Simulation summary

Calculations on P$_{Te}$–H$_{i}$ in cubic ZnTe (q = 0, C3v) with RPBE at r²SCAN's lattice (remark: the defect has a further local mode, which wasn't calculated) yield a length of the P–H bond at the defect center in a supercell of 64 lattice sites with single-k-point sampling of 1.438 Å.